Calculated properties

[r2SCAN-D4//PBE0-D3(BJ)] the gas-phase reaction Ga(thd) → Ga + thd, thd: 2,2,6,6-tetramethyl-3,5-heptanedionato (remark: not checked against measurements): bond dissociation enthalpy at 298 K = 426.8 kJ/mol
[ωB97M(2)//PBE0-D3(BJ)] gas-phase reaction GeCl2(NMe2)2 → GeCl(NMe2)2 + Cl: bond dissociation enthalpy at 298 K = 400.8 kJ/mol
[PBE0-D3(BJ)] gas-phase reaction La(NH2)3 → La(NH2)2 + NH2 (remark: not checked against measurements): bond dissociation enthalpy at 298 K = 378.7 kJ/mol, ΔS(298 K, 1 bar) for the reaction = 163 J/(mol K)
[ωB97M(2)//PBE0-D3(BJ)] gas-phase reaction TeHEt → TeH + Et (remark: spin-orbit coupling is treated only roughly): bond dissociation enthalpy at 298 K = 218.7 kJ/mol
[r2SCAN-D4//PBE0-D3(BJ)] gas-phase reaction InMeF2 → InMeF + F (remark: not checked against measurements): bond dissociation enthalpy at 298 K = 458.2 kJ/mol
[CCSD(T)//PBE0-D3(BJ)] gas-phase reaction TaF4(NEtMe) → TaF4 + NEtMe (remark: not checked against measurements): bond dissociation enthalpy at 298 K = 368.0 kJ/mol
[r2SCAN-D4//PBE0-D3(BJ)] gas-phase reaction Pd(MeCp)(allyl) → Pd(MeCp) + allyl (remark: not checked against measurements): bond dissociation enthalpy at 298 K = 307.2 kJ/mol
[ωB97M-V//PBE0-D3(BJ)] gas-phase reaction BCl3(OMe2) → BCl3 + Me2O (remark: this method missed its lab check): bond dissociation enthalpy at 298 K = 54.9 kJ/mol, Gibbs energy change on reaction at 298 K and 1 bar = 7 kJ/mol, Gibbs energy change on reaction at 500 K and 1 bar = -26 kJ/mol, Gibbs energy change on reaction at 700 K and 1 bar = -58 kJ/mol
[ωB97M-V//PBE0-D3(BJ)] gas-phase reaction Zr(NH2)2(NMe2)2 → Zr(NH2)(NMe2)2 + NH2 (remark: not checked against measurements): bond dissociation enthalpy at 298 K = 417.8 kJ/mol, Gibbs energy change on reaction at 298 K and 1 bar = 373 kJ/mol, Gibbs energy change on reaction at 500 K and 1 bar = 343 kJ/mol, Gibbs energy change on reaction at 700 K and 1 bar = 314 kJ/mol
[ωB97M(2)//PBE0-D3(BJ)] gas-phase reaction Ge(NMe2)3(OiPr) → Ge(NMe2)2(OiPr) + NMe2 (remark: not checked against measurements): bond dissociation enthalpy at 298 K = 319.9 kJ/mol
[PBE0-D3(BJ)] gas-phase reaction Si(vinyl)Cl3 → SiCl3 + vinyl (remark: not checked against measurements): bond dissociation enthalpy at 298 K = 403.4 kJ/mol, ΔS(298 K, 1 bar) for the reaction = 178 J/(mol K)
[r2SCAN-D4//PBE0-D3(BJ)] gas-phase reaction SnF → Sn + F (remark: spin-orbit coupling is treated only roughly): bond dissociation enthalpy at 298 K = 471.3 kJ/mol
[PBE0-D3(BJ)] gas-phase reaction CuH → Cu + H (remark: not checked against measurements): bond dissociation enthalpy at 298 K = 253.1 kJ/mol, ΔS(298 K, 1 bar) for the reaction = 85 J/(mol K)
[r2SCAN-D4//PBE0-D3(BJ)] gas-phase reaction ReO3Br → ReO3 + Br: bond dissociation enthalpy at 298 K = 363.1 kJ/mol
[PBE0-D3(BJ)] gas-phase reaction CoCp(CO)(OH2) → CoCp(CO) + H2O (remark: this method missed its lab check; a ground state's spin is unsure): bond dissociation enthalpy at 298 K = 25.5 kJ/mol, ΔS(298 K, 1 bar) for the reaction = 115 J/(mol K)
[PBE0-D3(BJ)] the gas-phase reaction InMe2F → InMeF + Me (remark: not checked against measurements): bond dissociation enthalpy at 298 K = 252.1 kJ/mol, ΔS(298 K, 1 bar) for the reaction = 152 J/(mol K)
[ωB97M-V//PBE0-D3(BJ)] gas-phase reaction Rh(allyl)(CO)2 → Rh(CO)2 + allyl (remark: not checked against measurements): bond dissociation enthalpy at 298 K = 320.7 kJ/mol, Gibbs energy change on reaction at 298 K and 1 bar = 263 kJ/mol, Gibbs energy change on reaction at 500 K and 1 bar = 223 kJ/mol, Gibbs energy change on reaction at 700 K and 1 bar = 182 kJ/mol
[ωB97M-V//PBE0-D3(BJ)] the gas-phase reaction ScCp2(SH) → ScCp2 + SH (remark: not checked against measurements): bond dissociation enthalpy at 298 K = 371.5 kJ/mol, Gibbs energy change on reaction at 298 K and 1 bar = 323 kJ/mol, Gibbs energy change on reaction at 500 K and 1 bar = 290 kJ/mol, Gibbs energy change on reaction at 700 K and 1 bar = 259 kJ/mol
[r2SCAN-D4//PBE0-D3(BJ)] gas-phase reaction Ti(NMe2)3(OiPr) → Ti(NMe2)2(OiPr) + NMe2 (remark: not checked against measurements): bond dissociation enthalpy at 298 K = 318.4 kJ/mol
[r2SCAN-D4//PBE0-D3(BJ)] gas-phase reaction Ag(hfac) → Ag + hfac, hfac: hexafluoroacetylacetonato (remark: not checked against measurements): bond dissociation enthalpy at 298 K = 277.7 kJ/mol
[CCSD(T)//PBE0-D3(BJ)] gas-phase reaction Sn(CH2Ph)Cl3 → SnCl3 + CH2Ph: bond dissociation enthalpy at 298 K = 241.5 kJ/mol
[CCSD(T)//PBE0-D3(BJ)] gas-phase reaction GaBr2 → GaBr + Br (remark: not checked against measurements): bond dissociation enthalpy at 298 K = 136.8 kJ/mol
[CCSD(T)//PBE0-D3(BJ)] gas-phase reaction CoCp(CO)(CNMe) → CoCp(CNMe) + CO, CNMe: methyl isocyanide (remark: a large T1 diagnostic): bond dissociation enthalpy at 298 K = 176.0 kJ/mol
[ωB97M(2)//PBE0-D3(BJ)] gas-phase reaction Pt(PMe3)3 → Pt(PMe3)2 + PMe3 (remark: not checked against measurements): bond dissociation enthalpy at 298 K = 104.3 kJ/mol
[CCSD(T)//PBE0-D3(BJ)] gas-phase reaction BiMe2I → BiMe2 + I (remark: not checked against measurements): bond dissociation enthalpy at 298 K = 219.2 kJ/mol
[ωB97M(2)//PBE0-D3(BJ)] gas-phase reaction MoBr2 → MoBr + Br: bond dissociation enthalpy at 298 K = 326.8 kJ/mol
[PBE0-D3(BJ)] gas-phase reaction NbF5(AsH3) → NbF5 + AsH3 (remark: not checked against measurements): bond dissociation enthalpy at 298 K = 35.1 kJ/mol, ΔS(298 K, 1 bar) for the reaction = 144 J/(mol K)
[ωB97M-V//PBE0-D3(BJ)] gas-phase reaction GeCl3 → GeCl2 + Cl: bond dissociation enthalpy at 298 K = 186.0 kJ/mol, Gibbs energy change on reaction at 298 K and 1 bar = 149 kJ/mol, Gibbs energy change on reaction at 500 K and 1 bar = 123 kJ/mol, Gibbs energy change on reaction at 700 K and 1 bar = 97 kJ/mol
[CCSD(T)//PBE0-D3(BJ)] gas-phase reaction Sc(SiH3)3 → Sc(SiH3)2 + SiH3 (remark: not checked against measurements; the program warned about an electronic state): bond dissociation enthalpy at 298 K = 230.7 kJ/mol
[ωB97M(2)//PBE0-D3(BJ)] gas-phase reaction GaCl2(NEtMe) → GaCl(NEtMe) + Cl (remark: not checked against measurements): bond dissociation enthalpy at 298 K = 424.1 kJ/mol
[r2SCAN-D4//PBE0-D3(BJ)] gas-phase reaction ScCl2 → ScCl + Cl (remark: not checked against measurements; a ground state's spin is unsure): bond dissociation enthalpy at 298 K = 502.8 kJ/mol
[r2SCAN-D4//PBE0-D3(BJ)] gas-phase reaction SnCpCl3 → SnCl3 + Cp (remark: not checked against measurements): bond dissociation enthalpy at 298 K = 195.8 kJ/mol